First-principles data

With PET-OMAD-S (machine-learned potential), we obtain for Al4PtZn [I422, No. 97] a formation energy from the elements of -0.4 eV atom⁻¹.